1. ZnCd4S2Se3 (R3m), +2% biaxial strain in the (0001) plane: PBEsol lowest zone-center optical phonon frequency (negative if imaginary) 26.16 1/cm
2. HfTeHBr (R3m): r²SCAN+D3(BJ) lowest zone-center optical phonon frequency (negative if imaginary) 107.9 1/cm
3. LaAgAs (P63/mmc): r2SCAN lowest zone-center optical phonon frequency (negative if imaginary) 43.95 1/cm
4. BeGeN₂ (I4̄2d): MACE-MPA-0 (machine-learned potential) lowest zone-center optical phonon frequency (negative if imaginary) 255.6 1/cm